First-principles data

crystal  space group  system  functional  result
Tb3Au3Sb4  I-43d  -  r2SCAN meta-GGA  electron effective mass 0.29 m₀
Sc5Mg2Ir2Au  P4/mbm  193Ir Mössbauer spectrum  r2SCAN meta-GGA  Ir Mössbauer isomer shift with respect to iridium metal 2.91 mm/s